* multilayer MoS2 with 4 layers ordered AbA, BcB, AbA, BaB from the bottom up, stacking order: bottom → top, anions: uppercase: HSE06 on r2SCAN+rVV10 geometries (remark: not checked against measurements) projected weight of the lowest-energy conduction band state on layer 1 from the bottom 0.00 %, projected weight of the lowest-energy conduction band state on layer 2 from the bottom 0.00 %, projected weight of the lowest-energy conduction band state on layer 3 from the bottom 100 %, projected weight of the lowest-energy conduction band state on layer 4 from the bottom 0.00 %
* 4-layer stack of InSe in AbbA BaaB AccA CaaC stacking, stacking order: bottom → top, anions: uppercase: r2SCAN+rVV10 (remark: not checked against measurements) projected weight of the lowest-energy conduction band state on layer 1 from the bottom 19 %, projected weight of the lowest-energy conduction band state on layer 2 from the bottom 30 %, projected weight of the lowest-energy conduction band state on layer 3 from the bottom 31 %, projected weight of the lowest-energy conduction band state on layer 4 from the bottom 20 %
* 4L MoSe2 (AbA/BcB/CbC/BcB), stacking order: bottom → top, anions: uppercase: HSE06 on r2SCAN+rVV10 geometries (remark: not checked against measurements) projected weight of the lowest-energy conduction band state on layer 1 from the bottom 15 %, projected weight of the lowest-energy conduction band state on layer 2 from the bottom 34 %, projected weight of the lowest-energy conduction band state on layer 3 from the bottom 37 %, projected weight of the lowest-energy conduction band state on layer 4 from the bottom 15 %
* 4-layer stack of BN in Ab Bc Ca Ac stacking, stacking order: bottom → top, anions: uppercase: HSE06 on r2SCAN+rVV10 geometries (remark: not checked against measurements) projected weight of the lowest-energy conduction band state on layer 1 from the bottom 5 %, projected weight of the lowest-energy conduction band state on layer 2 from the bottom 23 %, projected weight of the lowest-energy conduction band state on layer 3 from the bottom 46 %, projected weight of the lowest-energy conduction band state on layer 4 from the bottom 26 %